Calculated properties

According to r²SCAN, orthorhombic ScLiAlSn [Pmmm] (using the ScAgAlSn cell parameters) has a compression modulus of 61 GPa.
According to GGA-PBEsol, cubic YbCu2 [Fd-3m] has a compression modulus of 80 GPa.